First-principles data

## ordered Hf0.5Zr0.5O2 (No. 7), N substitutional on O, O site, 2 Hf + 2 Zr neighbours at a mean 2.19 Å, net moment 0 μB at charge +5 and 1 μB at charge +4, metastable form at charge +5
DFT (r2SCAN) results
remark: it has rearranged away from the named sites; one charge is never the lowest (negative U); an unsure charge correction; one charge would lose its carrier to a band; a lower structure may be missing; from an extrapolated curve; such values missed their lab check
reorganization energy in charge state +5, from the optimized geometry of charge state +4: 0.77 eV
Huang-Rhys parameter for charge state +5, from the relaxed geometry of charge state +4: 21

## reaction AlH2(Cp)* → AlH2* + (Cp)* on Al-terminated Ni2Al3(10-11)
optB88-vdW//rev-vdW-DF2 results
remark: the same calculation in rev-vdW-DF2 missed its lab check; an adsorbate's ring lies on the surface, and has nearly left its metal; an earlier saddle may be higher; no saddle was found on the path
barrier along the proposed path, relative to the adsorbed reactant: 0.25 eV